DFT results

## grain boundary diffusion of H along the Σ5 (310)[001] symmetric tilt grain boundary in fcc Ir
RPBE results
remark: the same calculation in r2SCAN missed its lab check
ΔE_seg (reference: most stable solute site in bulk Ir, negative = segregation favored): -0.73 eV